The Cd_Al defect (12-fold site) in YRhAl5 (space group P4/mmm) (x_Cd = 10%) was studied in MS1, where its density of states within about 0.4 eV of the Fermi energy equals 0.280 states/eV per atom.

The Ge_P defect (site 1 of 3) in In2Ga2P3Sb (space group P3m1) (1-in-12 replacement) was studied in WC (remark: doubtful: it includes the strain energy of another functional's geometry), where its substitution energy equals 1.00 eV.

The (11-20) facet of Sr2YSbO6 (space group R-3) (8.8 Å thick) was studied in r2SCAN meta-GGA, where its electron affinity equals 3.02 eV.

Within r2SCAN meta-GGA, the (100) facet of Ga5P2As2Sb (space group C2) (8.9 Å thick) is found to have a calculated band gap E_g of 1.15 eV.